Relaxed structures from a DFT study of F on Se's site in MgZn3Se4 (P-43m)

They can include metastable forms and reference structures, such as a clean host or a free molecule. Learned potentials proposed many of the starting structures, and made any amorphous part.

A periodic cell (FMg6Se23Zn18, charge +1), relaxed in r2SCAN with forces of up to 0.15 eV/Å left:
48
Lattice="-5.7376 -5.7376 5.7376 -5.7376 5.7376 5.7376 -5.7376 0 -11.4751" pbc="T T T"
Se -7.189 -1.437 -10.011
Se -7.241 1.433 -7.22
Zn -8.313 -2.568 -6.098
Zn -8.655 2.863 -5.794
Mg -5.73 0.029 -5.725
Mg -11.42 -5.493 -5.5
F -10.733 -4.26 -4.253
Se -7.206 -1.5 -4.28
Se -9.998 1.453 -4.295
Zn -11.583 -2.928 -2.931
Zn -8.629 -0.015 -2.887
Zn -11.478 2.846 -2.942
Zn -5.702 2.821 -2.886
Zn -2.833 -0.029 -2.842
Se -10.021 -1.579 -1.579
Se -7.205 -4.277 -1.496
Se -4.28 -1.482 -1.484
Se -12.922 1.423 -1.513
Se -7.213 1.45 -1.499
Se -10.037 4.23 -1.458
Se -15.797 -1.352 -1.358
Mg -11.422 -0.051 -0.057
Zn -8.627 -2.883 -0.011
Mg -5.735 0.005 0.001
Zn -8.578 2.837 0.015
Se -12.914 -1.522 1.407
Se -7.216 -1.49 1.437
Se -9.991 1.424 1.436
Se -9.968 -4.297 1.471
Se -4.298 1.511 1.482
Se -7.198 4.275 1.455
Zn -5.789 -2.93 2.828
Zn -2.911 -0.004 2.821
Zn -11.426 2.823 2.829
Zn -8.585 -0.022 2.863
Zn -5.732 2.934 2.917
Zn -14.029 -0.354 3.151
Se -10.022 -1.466 4.242
Se -4.334 -1.474 4.227
Se -7.194 -4.284 4.303
Se -7.202 1.475 4.256
Zn -8.638 -2.877 5.7
Mg -11.444 0.01 5.75
Mg -5.769 0.002 5.745
Zn -8.579 2.892 5.715
Se -7.248 -1.48 7.185
Se -9.982 1.49 7.196
Zn -8.666 -0.04 8.594

A periodic cell (FMg6Se23Zn18, charge -1), relaxed in r2SCAN with forces of up to 0.13 eV/Å left:
48
Lattice="-5.7376 -5.7376 5.7376 -5.7376 5.7376 5.7376 -5.7376 0 -11.4751" pbc="T T T"
Zn -8.674 -0.159 -8.498
Se -7.302 1.407 -7.14
Se -9.939 -1.677 -7.019
Mg -11.44 -0.064 -5.766
Mg -5.673 -0.073 -5.834
Zn -8.631 2.893 -5.703
Mg -11.448 -5.506 -5.5
Zn -8.47 -3.532 -5.224
Se -7.152 -1.519 -4.337
Se -10.012 1.444 -4.28
Se -12.93 4.272 -4.256
F -11.23 -4.156 -4.232
Zn -8.559 -0.057 -2.966
Zn -2.824 -0.016 -2.89
Zn -5.699 2.816 -2.922
Zn -11.752 -2.84 -2.824
Zn -14.382 0.06 -2.804
Zn -11.412 2.912 -2.849
Se -9.869 4.431 -1.693
Se -9.977 -1.601 -1.617
Se -4.223 -1.454 -1.457
Se -7.202 1.44 -1.518
Se -12.856 1.457 -1.492
Se -15.805 -1.355 -1.344
Zn -8.557 -2.931 -0.067
Mg -11.382 -0.08 -0.114
Zn -8.622 2.947 -0.143
Mg -5.725 0.02 0.004
Se -9.965 -4.321 1.414
Se -12.842 -1.507 1.402
Se -7.202 -1.483 1.437
Se -9.979 1.493 1.378
Se -7.179 4.253 1.432
Se -4.262 1.443 1.542
Zn -14.2 0.462 2.253
Zn -8.6 0.013 2.81
Zn -5.726 -2.827 2.929
Zn -11.421 2.9 2.858
Zn -5.717 2.91 2.92
Se -9.995 -1.484 4.232
Se -12.876 1.455 4.208
Se -7.205 -4.282 4.27
Se -7.194 1.448 4.267
Zn -8.627 -2.903 5.738
Mg -11.451 0.002 5.709
Zn -8.576 2.856 5.757
Se -7.316 -1.394 7.189
Se -10.032 1.492 7.215

A periodic cell (FMg6Se23Zn18, atomic moments summing to 0.5 μB), relaxed in r2SCAN:
48
Lattice="-5.7376 -5.7376 5.7376 -5.7376 5.7376 5.7376 -5.7376 0 -11.4751" pbc="T T T"
Se -7.205 1.426 -7.202
Zn -8.359 -2.647 -5.978
Zn -8.587 2.874 -5.754
Mg -11.492 0.004 -5.705
Mg -5.673 -0.01 -5.735
Mg -11.225 -5.481 -5.363
F -10.863 -3.913 -4.384
Se -7.179 -1.488 -4.258
Se -9.993 1.462 -4.276
Se -12.884 4.302 -4.26
Zn -11.626 -2.823 -2.881
Zn -8.61 -0.003 -2.876
Zn -5.678 2.811 -2.873
Zn -11.451 2.869 -2.868
Zn -2.79 -0.04 -2.819
Se -9.999 -1.55 -1.551
Se -4.261 -1.487 -1.466
Se -12.927 1.416 -1.485
Se -7.182 1.432 -1.469
Se -9.975 4.239 -1.469
Se -15.778 -1.38 -1.339
Zn -8.572 -2.924 -0.043
Mg -11.427 -0.067 -0.017
Mg -5.717 -0.015 0.03
Zn -8.575 2.853 0.001
Se -12.854 -1.563 1.44
Se -9.925 -4.316 1.487
Se -7.215 -1.501 1.46
Se -9.983 1.437 1.45
Se -4.27 1.495 1.503
Se -7.164 4.259 1.464
Zn -14.428 -0.054 2.64
Zn -2.869 -0.015 2.842
Zn -5.789 -2.924 2.878
Zn -8.595 -0.021 2.872
Zn -11.444 2.799 2.884
Zn -5.712 2.924 2.935
Se -12.983 1.402 4.178
Se -9.985 -1.495 4.269
Se -4.303 -1.475 4.264
Se -7.19 1.466 4.269
Se -7.124 -4.342 4.357
Zn -8.58 -2.91 5.714
Mg -11.477 0.007 5.696
Zn -8.557 2.895 5.741
Se -7.294 -1.417 7.205
Se -10.017 1.5 7.187
Zn -8.708 -0.002 8.617

A periodic cell (FMg6Se23Zn18, atomic moments summing to 0.4 μB), relaxed in r2SCAN:
48
Lattice="-5.7376 -5.7376 5.7376 -5.7376 5.7376 5.7376 -5.7376 0 -11.4751" pbc="T T T"
Se -7.159 -1.341 -10.034
Se -10.049 -1.545 -7.15
Se -7.305 1.458 -7.165
Zn -8.547 -2.946 -5.795
Zn -8.702 2.898 -5.772
Mg -5.786 0.006 -5.738
Mg -11.184 -5.358 -5.388
F -9.467 -4.667 -4.744
Se -7.262 -1.527 -4.284
Se -10.053 1.471 -4.271
Zn -11.596 -3.043 -3.029
Zn -8.673 -0.035 -2.882
Zn -11.523 2.912 -2.922
Zn -5.754 2.858 -2.892
Zn -2.829 0.001 -2.82
Se -10.085 -1.572 -1.576
Se -7.252 -4.248 -1.528
Se -4.294 -1.448 -1.467
Se -12.933 1.446 -1.535
Se -7.25 1.466 -1.501
Se -10.031 4.345 -1.549
Mg -11.453 -0.029 -0.078
Zn -8.674 -2.857 -0.03
Mg -5.774 0.023 0.014
Zn -8.617 2.926 -0.046
Se -12.939 -1.486 1.4
Se -10.016 1.483 1.411
Se -10.007 -4.294 1.478
Se -7.25 -1.482 1.456
Se -4.311 1.481 1.51
Se -7.207 4.292 1.455
Zn -14.261 -0.029 2.802
Zn -11.46 2.869 2.847
Zn -5.81 -2.895 2.881
Zn -8.635 0.01 2.856
Zn -2.913 -0.039 2.901
Zn -5.748 2.926 2.914
Se -10.039 -1.473 4.251
Se -7.233 1.487 4.266
Se -7.157 -4.296 4.369
Zn -8.634 -2.88 5.735
Mg -11.488 0.034 5.71
Zn -8.577 2.939 5.749
Mg -5.792 -0.01 5.752
Se -7.302 -1.438 7.21
Se -10.034 1.532 7.183
Zn -8.708 0 8.601
Se -10.107 -1.344 10.099

A periodic cell (FMg6Se23Zn18, charge -1), relaxed in r2SCAN with forces of up to 0.20 eV/Å left:
48
Lattice="-5.7376 -5.7376 5.7376 -5.7376 5.7376 5.7376 -5.7376 0 -11.4751" pbc="T T T"
Se -7.17 -1.439 -10.003
Zn -8.549 0.018 -8.563
Se -7.041 1.562 -7.368
Se -9.992 -1.41 -7.171
Mg -5.791 0.017 -5.763
Zn -8.543 2.85 -5.847
Zn -9.466 -2.688 -4.946
Se -7.276 -1.453 -4.277
Se -9.977 1.5 -4.29
Zn -11.211 -2.752 -3.243
Zn -5.791 -2.83 -2.9
Zn -8.573 0.045 -2.835
Zn -2.791 0.023 -2.8
Zn -14.351 0.096 -2.826
Zn -11.558 2.779 -2.831
Se -7.296 -4.297 -1.563
Se -4.289 -1.441 -1.479
Se -10.009 -1.395 -1.443
Se -7.175 1.512 -1.427
Se -13.079 1.558 -1.384
Se -10.047 4.217 -1.434
Mg -11.542 0.08 -0.063
Zn -8.645 -2.863 -0.035
Mg -5.734 0.01 0.037
Zn -8.611 2.882 0.044
Mg -16.96 0.062 0.229
Se -12.841 -1.561 1.415
F -15.504 0.34 1.392
Se -9.964 -4.315 1.473
Se -7.225 -1.484 1.468
Se -10.033 1.481 1.479
Se -4.244 1.479 1.478
Se -7.183 4.308 1.468
Zn -11.406 -2.907 2.867
Zn -5.721 -2.805 2.932
Zn -14.287 -0.276 2.868
Zn -8.617 0.007 2.859
Zn -5.703 2.905 2.859
Se -7.232 1.533 4.232
Se -9.997 -1.463 4.275
Se -7.09 -4.284 4.388
Mg -11.49 0.059 5.699
Mg -5.764 0.066 5.706
Zn -8.603 2.934 5.744
Zn -8.562 -2.839 5.761
Se -7.282 -1.333 7.191
Se -10.046 1.544 7.19
Se -10.007 -1.443 10.006

A periodic cell (FMg6Se23Zn18, atomic moments summing to 0.4 μB), relaxed in r2SCAN with forces of up to 0.11 eV/Å left:
48
Lattice="-5.7376 -5.7376 5.7376 -5.7376 5.7376 5.7376 -5.7376 0 -11.4751" pbc="T T T"
Se -7.17 -1.428 -10.037
Se -9.979 -1.566 -7.155
Se -7.27 1.426 -7.183
Mg -5.734 -0.022 -5.762
Zn -8.655 2.88 -5.775
Zn -8.592 -3.085 -5.682
Mg -11.355 -5.471 -5.495
Se -7.206 -1.522 -4.318
Se -9.995 1.449 -4.302
F -10.908 -4.247 -4.127
Zn -11.653 -2.875 -2.856
Zn -8.587 -0.04 -2.927
Zn -2.826 -0.021 -2.854
Zn -5.709 2.82 -2.899
Zn -11.461 2.878 -2.937
Se -10.004 -1.562 -1.576
Se -9.978 4.32 -1.565
Se -7.177 -4.255 -1.503
Se -4.255 -1.47 -1.473
Se -12.876 1.447 -1.542
Se -7.208 1.447 -1.5
Se -15.788 -1.35 -1.379
Mg -11.423 -0.032 -0.084
Zn -8.598 2.888 -0.05
Zn -8.611 -2.886 -0.024
Mg -5.725 0.009 0.004
Se -9.973 -4.311 1.446
Se -12.888 -1.516 1.394
Se -7.207 -1.486 1.443
Se -9.993 1.465 1.417
Se -7.189 4.267 1.445
Se -4.27 1.48 1.503
Zn -14.17 -0.046 2.831
Zn -8.598 -0.004 2.843
Zn -11.442 2.883 2.829
Zn -5.738 -2.877 2.87
Zn -2.894 -0.078 2.877
Zn -5.716 2.925 2.909
Se -10.009 -1.481 4.234
Se -7.173 -4.282 4.291
Se -7.188 1.462 4.253
Zn -8.619 -2.891 5.709
Mg -11.447 0.002 5.722
Mg -5.725 -0.034 5.714
Zn -8.564 2.884 5.726
Se -7.258 -1.455 7.178
Se -9.992 1.489 7.188
Zn -8.625 0.005 8.608

A periodic cell (FMg12Se47Zn36, charge +1), relaxed in r2SCAN:
96
Lattice="5.7376 11.4751 5.7376 5.7376 5.7376 -11.4751 -5.7376 11.4751 -5.7376" pbc="T T T"
F 0.735 18.692 -15.726
Zn 3.173 16.871 -14.009
Se 4.26 12.943 -12.95
Se 1.42 15.706 -12.911
Se 4.251 24.424 -12.945
Mg 5.726 11.499 -11.455
Mg -0.025 17.23 -11.458
Zn 2.826 20.082 -11.459
Mg 5.716 22.942 -11.484
Zn 2.879 14.313 -11.443
Mg 5.779 5.975 -11.234
Se 4.248 10.004 -10.04
Se 1.461 12.928 -10.012
Se -1.484 15.736 -10.013
Se 4.262 15.746 -10.011
Se 1.451 18.675 -10.003
Se 7.22 18.688 -9.98
Se 4.247 21.471 -10.018
Se 7.188 24.412 -10.016
Zn 5.633 8.547 -8.663
Zn 2.865 11.469 -8.607
Zn 8.571 11.498 -8.605
Zn 0.025 14.361 -8.641
Zn 5.736 14.355 -8.596
Zn 2.855 17.207 -8.606
Zn 8.623 17.216 -8.567
Zn 5.711 20.073 -8.608
Zn 2.847 22.948 -8.623
Zn 8.582 22.944 -8.608
Zn 5.698 25.793 -8.64
Se 7.188 9.908 -7.311
Se 4.24 7.169 -7.222
Se 1.449 10.004 -7.227
Se -1.46 12.921 -7.242
Se 4.276 12.931 -7.221
Se 1.45 15.752 -7.198
Se 7.2 15.75 -7.197
Se 4.237 18.682 -7.202
Se 10.025 18.686 -7.168
Se 1.447 21.484 -7.223
Se 7.17 21.49 -7.215
Se 4.247 24.418 -7.219
Zn -2.559 14.684 -6.085
Zn 2.866 8.618 -5.768
Mg 5.76 11.428 -5.791
Zn 2.881 14.345 -5.766
Zn 8.568 20.085 -5.764
Mg 0.03 11.487 -5.739
Zn 8.612 14.365 -5.732
Mg 5.718 17.219 -5.742
Mg 0.028 17.265 -5.712
Zn 2.835 20.09 -5.742
Mg 5.701 22.949 -5.74
Se 1.466 7.206 -4.307
Se -1.45 9.985 -4.293
Se 4.272 9.994 -4.295
Se 1.495 12.935 -4.289
Se 7.196 12.932 -4.306
Se -1.46 15.745 -4.254
Se 4.244 15.749 -4.28
Se 10.021 15.771 -4.275
Se 7.185 18.688 -4.272
Se 4.228 21.491 -4.262
Se 1.448 18.738 -4.216
Zn 2.871 5.77 -2.91
Zn 0.029 8.566 -2.864
Zn 5.718 8.605 -2.87
Zn 2.88 11.451 -2.882
Zn 0.053 14.311 -2.896
Zn 5.722 14.333 -2.904
Zn 2.851 17.215 -2.875
Zn 8.566 17.184 -2.885
Zn 5.702 20.08 -2.882
Zn 2.794 22.93 -2.884
Zn -0.009 20.16 -2.795
Se 1.42 4.299 -1.518
Se 4.258 7.201 -1.464
Se 1.466 10.001 -1.474
Se -1.458 12.95 -1.46
Se 4.258 12.936 -1.492
Se 1.456 15.733 -1.473
Se 7.176 15.727 -1.482
Se 4.232 18.7 -1.462
Se 1.404 21.611 -1.346
Zn 2.881 8.624 0.01
Mg 0.041 11.475 0.037
Mg 5.719 11.474 -0.016
Zn 2.865 14.328 -0.012
Zn 8.585 14.344 -0.019
Mg 5.708 17.206 -0.021
Zn 2.805 20.091 -0.02
Se 7.185 12.945 1.449
Se 1.465 7.226 1.466
Se 4.268 10.027 1.486
Se 4.245 15.748 1.463
Zn 5.691 14.306 2.831

A periodic cell (FMg12Se47Zn36, charge -1), relaxed in r2SCAN:
96
Lattice="5.7376 11.4751 5.7376 5.7376 5.7376 -11.4751 -5.7376 11.4751 -5.7376" pbc="T T T"
Zn 0.017 14.397 -14.323
Se 1.535 15.904 -13.139
Se 4.26 12.931 -12.935
Se 4.249 24.405 -12.937
Zn 2.824 14.454 -11.609
Mg 0.039 17.166 -11.526
Zn 2.869 20.052 -11.517
Mg 5.733 22.954 -11.463
Mg 5.748 5.951 -11.244
Se 1.458 13.015 -10.073
F 5.945 7.29 -9.959
Se 4.18 10.079 -10.049
Se 4.253 15.746 -10.033
Se -1.479 15.753 -10.021
Se 1.46 18.67 -10.021
Se 7.199 18.675 -10
Se 4.239 21.476 -10.025
Se 7.194 24.423 -9.999
Zn 5.461 8.634 -8.579
Zn 2.816 11.544 -8.641
Zn 5.723 14.342 -8.629
Zn -0.019 14.353 -8.627
Zn 2.861 17.205 -8.615
Zn 8.608 17.209 -8.59
Zn -0.005 20.058 -8.61
Zn 5.714 20.078 -8.616
Zn 8.588 22.949 -8.604
Zn 2.855 22.952 -8.617
Zn -2.872 11.483 -8.544
Se 7.161 9.909 -7.304
Se 1.502 9.985 -7.231
Se -1.407 12.919 -7.221
Se 4.258 12.947 -7.212
Se 1.457 15.749 -7.204
Se 7.183 15.739 -7.211
Se 4.244 18.684 -7.201
Se 9.999 18.674 -7.196
Se 1.455 21.479 -7.208
Se 7.165 21.485 -7.211
Se 4.259 24.428 -7.223
Se 4.186 7.16 -7.142
Mg 0.032 11.428 -5.768
Mg 5.736 11.417 -5.799
Zn 8.58 20.074 -5.758
Mg -0.014 5.73 -5.717
Zn -2.872 8.642 -5.708
Zn 2.821 8.571 -5.677
Zn 2.849 14.337 -5.731
Zn 8.591 14.34 -5.74
Mg -0.006 17.201 -5.7
Mg 5.72 17.21 -5.74
Zn 2.846 20.085 -5.719
Mg 5.709 22.964 -5.726
Zn 2.856 25.797 -5.724
Zn -2.765 13.693 -5.205
Se -1.402 9.962 -4.279
Se 4.266 9.994 -4.271
Se 1.451 12.942 -4.263
Se 7.169 12.915 -4.299
Se -1.47 15.707 -4.263
Se 4.256 15.744 -4.264
Se 9.982 15.743 -4.277
Se 7.19 18.671 -4.268
Se 1.482 7.128 -4.206
Se 1.446 18.711 -4.221
Se 4.244 21.484 -4.25
Zn -2.776 11.946 -3.458
Zn 0.009 8.569 -2.858
Zn 2.858 11.469 -2.875
Zn 5.718 14.323 -2.867
Zn -2.862 17.179 -2.897
Zn 2.881 17.237 -2.854
Zn 8.571 17.178 -2.862
Zn 5.728 20.08 -2.865
Zn 0.043 2.898 -2.785
Zn 0.011 14.386 -2.824
Zn 0.01 20.139 -2.776
Zn 2.832 5.603 -2.746
Se 4.27 7.179 -1.458
Se 1.48 9.993 -1.459
Se -1.459 12.945 -1.492
Se 4.263 12.928 -1.455
Se 7.169 15.717 -1.456
Se 1.505 15.767 -1.436
Se 4.267 18.697 -1.447
Se 1.557 4.077 -1.283
Se 1.418 21.587 -1.338
Mg 0.039 5.69 -0.041
Zn 2.882 8.589 0.007
Mg -0.006 11.479 -0.022
Mg 5.737 11.47 0.021
Zn 2.882 14.343 0.03
Se 1.464 7.194 1.465
Se 4.274 9.998 1.493
Se 7.201 12.933 1.49
Se 4.28 15.732 1.507

A periodic cell (FMg12Se47Zn36, atomic moments summing to 0.4 μB), relaxed in r2SCAN:
96
Lattice="5.7376 11.4751 5.7376 5.7376 5.7376 -11.4751 -5.7376 11.4751 -5.7376" pbc="T T T"
Mg 0.223 17.48 -16.875
Zn -0.008 14.346 -14.338
Se 1.467 15.73 -12.955
Mg 5.725 11.498 -11.451
Zn 2.86 14.349 -11.488
Mg 0.017 17.195 -11.491
Zn 2.887 20.041 -11.521
Mg 5.738 22.941 -11.471
F 6.335 7.571 -10.155
Se 4.19 10.072 -10.038
Se 1.444 12.955 -10.013
Se -1.475 15.744 -10.01
Se 4.271 15.744 -10.013
Se 1.473 18.672 -10.021
Se 4.257 21.455 -10.03
Zn 5.582 8.657 -8.647
Zn 2.828 11.509 -8.593
Zn 8.578 11.494 -8.598
Zn 0.01 14.361 -8.63
Zn 5.75 14.371 -8.6
Zn 2.87 17.206 -8.615
Zn 0.007 20.068 -8.621
Zn 5.733 20.066 -8.619
Zn 2.869 22.936 -8.624
Zn 8.588 22.943 -8.614
Se 7.188 9.936 -7.287
Se 4.267 7.187 -7.212
Se 1.46 10.002 -7.209
Se -1.446 12.916 -7.215
Se 4.281 12.943 -7.217
Se 1.459 15.752 -7.197
Se 7.222 15.756 -7.196
Se 4.26 18.676 -7.203
Se 1.465 21.473 -7.218
Se 7.19 21.469 -7.214
Se 4.256 24.404 -7.214
Zn -2.633 14.583 -5.979
Mg 5.77 11.451 -5.774
Zn 8.615 20.06 -5.774
Zn 2.872 8.602 -5.749
Mg 0.011 11.442 -5.703
Zn 2.882 14.338 -5.748
Zn 8.652 14.385 -5.732
Mg 0.027 17.25 -5.709
Mg 5.738 17.216 -5.735
Zn 2.859 20.076 -5.736
Mg 5.724 22.938 -5.739
Zn 2.867 25.809 -5.748
Se 1.482 7.19 -4.284
Se -1.425 9.94 -4.279
Se 4.285 10 -4.288
Se 1.487 12.936 -4.282
Se 7.227 12.946 -4.299
Se 4.263 15.74 -4.274
Se 10.071 15.796 -4.281
Se 7.208 18.684 -4.271
Se 4.25 21.481 -4.255
Se -1.461 15.744 -4.243
Se 1.458 18.722 -4.218
Zn -2.993 11.45 -3.083
Zn 2.881 5.757 -2.886
Zn 0.023 8.579 -2.858
Zn 2.878 11.453 -2.879
Zn 5.743 14.327 -2.888
Zn 2.861 17.2 -2.869
Zn 8.607 17.19 -2.885
Zn 5.725 20.068 -2.87
Zn 2.822 22.931 -2.863
Zn 0.013 14.284 -2.846
Zn 0.018 20.159 -2.785
Se -1.523 12.892 -1.552
Se 1.44 4.285 -1.484
Se -1.474 7.195 -1.474
Se 4.276 7.205 -1.459
Se 1.482 10.001 -1.466
Se 4.274 12.93 -1.48
Se 1.46 15.726 -1.472
Se 7.205 15.727 -1.482
Se -1.463 18.681 -1.468
Se 4.256 18.668 -1.47
Se 1.438 21.594 -1.348
Zn 2.896 8.63 0.015
Mg -0.019 11.489 -0.034
Mg 5.744 11.471 -0.005
Zn 2.867 14.325 -0.004
Mg 5.732 17.197 -0.009
Zn 2.86 20.09 -0.012
Se 1.477 7.227 1.466
Se 4.291 10.02 1.49
Se 1.476 12.925 1.47
Se 7.197 12.95 1.472
Se 4.263 15.735 1.47
Se 1.462 18.679 1.463
Zn 2.908 11.489 2.906
Zn 5.69 14.304 2.876
Se 4.334 12.898 4.336

A periodic cell (FMg6Se23Zn18, charge +1), relaxed in r2SCAN with forces of up to 0.13 eV/Å left:
48
Lattice="-5.7376 -5.7376 5.7376 -5.7376 5.7376 5.7376 -5.7376 0 -11.4751" pbc="T T T"
Se -7.111 -1.374 -10.05
Se -10.011 -1.543 -7.179
Se -7.251 1.401 -7.17
Zn -8.545 -2.936 -5.816
Zn -8.676 2.845 -5.75
Mg -5.731 -0.034 -5.691
Mg -11.162 -5.556 -5.58
F -9.74 -4.616 -4.69
Se -7.264 -1.548 -4.28
Se -10.037 1.462 -4.26
Se -4.253 1.424 -4.224
Zn -8.618 -0.002 -2.905
Zn -11.51 2.894 -2.895
Zn -5.729 2.86 -2.873
Zn -2.796 -0.023 -2.812
Zn -11.863 -2.55 -2.522
Se -7.247 -4.267 -1.538
Se -9.995 -1.5 -1.476
Se -4.258 -1.465 -1.463
Se -12.931 1.42 -1.513
Se -7.219 1.46 -1.498
Se -10.016 4.311 -1.526
Zn -8.627 -2.931 0.027
Mg -11.425 0.03 0.004
Mg -5.753 -0.008 -0.004
Zn -8.58 2.902 -0.033
Se -12.924 -1.499 1.392
Se -7.182 4.286 1.447
Se -7.228 -1.495 1.454
Se -4.282 1.443 1.491
Se -9.979 1.504 1.455
Zn -14.229 -0.103 2.847
Zn -2.891 -0.075 2.838
Zn -5.77 -2.893 2.856
Zn -8.604 -0.007 2.857
Zn -11.446 2.876 2.866
Zn -5.748 2.874 2.868
Se -7.105 -4.307 4.349
Se -9.998 -1.484 4.259
Se -7.196 1.459 4.257
Zn -8.632 -2.951 5.707
Mg -11.463 0.023 5.7
Mg -5.727 -0.004 5.721
Zn -8.538 2.911 5.722
Se -7.249 -1.472 7.161
Se -9.997 1.523 7.163
Zn -8.669 0.009 8.55
Se -10.013 -1.443 10.007

A periodic cell (FMg6Se23Zn18, charge +1), relaxed in r2SCAN with forces of up to 0.12 eV/Å left:
48
Lattice="-5.7376 -5.7376 5.7376 -5.7376 5.7376 5.7376 -5.7376 0 -11.4751" pbc="T T T"
Se -7.149 -1.394 -10.028
Se -7.218 1.431 -7.204
Zn -8.479 -2.729 -5.938
Zn -8.652 2.87 -5.779
Mg -5.735 0.001 -5.694
Mg -11.28 -5.49 -5.528
F -10.242 -4.33 -4.481
Se -7.236 -1.524 -4.269
Se -10.008 1.469 -4.278
Zn -8.618 0 -2.89
Zn -11.506 2.865 -2.917
Zn -5.726 2.858 -2.868
Zn -11.661 -2.744 -2.752
Zn -2.821 -0.019 -2.827
Se -7.223 -4.269 -1.491
Se -9.999 -1.526 -1.511
Se -4.273 -1.472 -1.474
Se -12.946 1.432 -1.493
Se -7.216 1.46 -1.489
Se -10.046 4.25 -1.462
Se -15.772 -1.386 -1.402
Zn -8.628 -2.904 0.028
Mg -11.436 -0.003 -0.02
Mg -5.74 0.005 0.004
Zn -8.586 2.86 0.009
Se -12.931 -1.492 1.414
Se -9.991 -4.293 1.505
Se -7.22 -1.485 1.452
Se -9.986 1.456 1.457
Se -4.295 1.499 1.488
Se -7.194 4.287 1.454
Zn -5.779 -2.912 2.844
Zn -2.894 -0.009 2.822
Zn -8.588 -0.01 2.874
Zn -11.437 2.837 2.855
Zn -5.742 2.927 2.903
Zn -14.124 -0.255 3.072
Se -4.312 -1.475 4.241
Se -7.155 -4.293 4.32
Se -10.006 -1.47 4.257
Se -7.197 1.482 4.261
Zn -8.628 -2.911 5.7
Mg -11.444 0.018 5.739
Mg -5.744 0.016 5.734
Zn -8.562 2.908 5.726
Se -7.228 -1.48 7.169
Se -9.977 1.503 7.192
Zn -8.653 -0.029 8.582

A periodic cell (FMg6Se23Zn18, charge +1), relaxed in HSE06 with forces of up to 0.12 eV/Å left:
48
Lattice="-5.7376 -5.7376 5.7376 -5.7376 5.7376 5.7376 -5.7376 0 -11.4751" pbc="T T T"
Se -7.239 1.423 -7.208
Zn -8.31 -2.574 -6.094
Zn -8.655 2.869 -5.795
Mg -5.723 0.03 -5.719
Mg -11.422 -5.495 -5.503
F -10.733 -4.262 -4.258
Se -7.196 -1.492 -4.275
Se -10 1.45 -4.304
Zn -11.584 -2.937 -2.933
Zn -8.631 -0.01 -2.886
Zn -11.475 2.848 -2.949
Zn -5.71 2.821 -2.879
Zn -2.839 -0.035 -2.843
Se -10.023 -1.579 -1.582
Se -7.193 -4.263 -1.495
Se -4.291 -1.477 -1.476
Se -12.905 1.414 -1.512
Se -7.213 1.441 -1.493
Se -10.046 4.229 -1.453
Se -15.814 -1.346 -1.353
Mg -11.409 -0.053 -0.059
Zn -8.633 -2.884 -0.01
Mg -5.736 0.007 0.003
Zn -8.577 2.836 0.014
Se -12.904 -1.513 1.401
Se -7.214 -1.486 1.432
Se -1.452 -1.435 1.45
Se -9.981 1.415 1.43
Se -9.972 -4.296 1.48
Se -4.302 1.506 1.478
Se -7.189 4.274 1.454
Zn -5.784 -2.926 2.827
Zn -2.912 0.001 2.819
Zn -11.412 2.823 2.822
Zn -8.585 -0.024 2.866
Zn -5.733 2.927 2.921
Zn -14.026 -0.35 3.159
Se -10.028 -1.467 4.246
Se -4.34 -1.459 4.237
Se -7.196 -4.288 4.295
Se -7.205 1.472 4.257
Zn -8.64 -2.878 5.7
Mg -11.447 0.009 5.743
Mg -5.777 0.009 5.747
Zn -8.586 2.888 5.714
Se -7.246 -1.475 7.182
Se -9.989 1.478 7.188
Zn -8.667 -0.036 8.598

A periodic cell (FMg6Se23Zn18, net moment 1 μB), relaxed in HSE06:
48
Lattice="-5.7376 -5.7376 5.7376 -5.7376 5.7376 5.7376 -5.7376 0 -11.4751" pbc="T T T"
Se -7.203 1.419 -7.198
Zn -8.355 -2.647 -5.98
Zn -8.585 2.878 -5.758
Mg -11.489 0.011 -5.705
Mg -5.671 -0.011 -5.736
Mg -11.224 -5.481 -5.367
F -10.862 -3.91 -4.391
Se -7.173 -1.48 -4.255
Se -9.988 1.467 -4.279
Se -12.875 4.311 -4.27
Zn -11.62 -2.826 -2.882
Zn -8.614 -0.001 -2.875
Zn -5.678 2.805 -2.871
Zn -11.45 2.869 -2.87
Zn -2.791 -0.029 -2.82
Se -9.998 -1.55 -1.541
Se -4.261 -1.482 -1.467
Se -12.917 1.409 -1.479
Se -7.184 1.427 -1.47
Se -9.977 4.242 -1.472
Se -15.791 -1.377 -1.334
Zn -8.574 -2.931 -0.041
Mg -11.421 -0.069 -0.014
Mg -5.715 -0.014 0.025
Zn -8.572 2.855 -0.001
Se -12.852 -1.557 1.442
Se -9.931 -4.323 1.482
Se -7.205 -1.5 1.452
Se -9.979 1.434 1.45
Se -4.269 1.482 1.498
Se -7.163 4.262 1.47
Zn -14.434 -0.045 2.637
Zn -2.87 -0.021 2.847
Zn -5.791 -2.936 2.874
Zn -8.592 -0.025 2.87
Zn -11.444 2.798 2.886
Zn -5.707 2.918 2.933
Se -12.987 1.402 4.178
Se -9.996 -1.488 4.272
Se -4.317 -1.476 4.267
Se -7.194 1.467 4.271
Se -7.125 -4.347 4.367
Zn -8.587 -2.906 5.715
Mg -11.486 0.009 5.695
Zn -8.562 2.897 5.746
Se -7.288 -1.41 7.2
Se -10.019 1.486 7.182
Zn -8.706 0 8.622
